DFT results

Within PBEsol, a neutral vacancy on the copper sublattice (V_Cu) in Al₄CuRu [R3̄m] (supercell of 24 atoms) is found to have a mean outward displacement of first-shell atoms from the defect site of -0.005 Å and a max. displacement of host atoms of 0.015 Å. Within PBEsol, a (010)-oriented surface of monoclinic dicopper tin trisulfide (thickness t = 11.4 Å) is found to have a surface energy γ of 0.50 J/m². Within PBEsol, a ruthenium substitutional on manganese (Ru_Mn) in orthorhombic Al₆Mn (1 out of 4) is found to have a lattice constant a of 7.488 Å, a b lattice parameter of 6.447 Å, a c-axis lattice parameter of 8.790 Å, a mean dopant–neighbour distance over the 10 closest atoms of 2.583 Å and a ΔV/V (per-atom volumes) of 0.885 %. The (11-20) surface of In2AsSb [P3m1] (8.9 Å film) was studied in PBEsol, where its average distance from each atom to its closest neighbor equals 2.666 Å, its geometric slab thickness excluding atomic radii equals 7.598 Å and its shortest interatomic distance d_min equals 2.600 Å. B₆Ta₂V [R3̄m] was studied in PBE, where its transverse elastic wave velocity in the polycrystal equals 4.626 km s⁻¹ and its Debye temperature ΘD from the average sound velocity equals 735.9 K. Within LDA, a (001)-oriented surface of CrB-type NiZr (thickness t = 10.0 Å) is found to have a density of states N(E) averaged over approximately EF ± 0.2 eV of 0.860 states/eV per atom. Within r2SCAN+rVV10, S₈VW₃ [P6̄m2] is found to have a density of states N(E) averaged over approximately EF ± 0.4 eV of 0.104 states/eV per atom, a spin polarization P close to the Fermi level of -40.24 % and a maximum local spin moment of 0.967 μ_B. The (110) surface of BN [F-43m] (8.9 Å film) was studied in HSE06@PBE, where its E_vac − E_VBM equals 7.57 eV. Within LDA, dihafnium silicide [I4/mcm] is found to have an average volume per atom of 17.8 Å^3/atom. A chlorine substitutional on oxygen (Cl_O) in anatase-type zirconium(IV) oxide (1 out of 20) was studied in PBEsol, where its c-axis lattice parameter equals 10.51 Å, its mean dopant–neighbour distance over the 3 closest atoms equals 2.521 Å and its ΔV/V (per-atom volumes) equals 2.513 %. Within SevenNet-0 (machine-learned potential), a (112̄0)-oriented surface of AlGaO₃ [R3̄] (thickness t = 4.9 Å) is found to have a surface energy γ of 1.38 J/m². A carbon substitutional on nitrogen (C_N) (next to 1 Si) in Ge₃N₈Si₂Zr [R3̄m] (1 out of 16) was studied in PBEsol, where its energy of substitution equals 3.45 eV.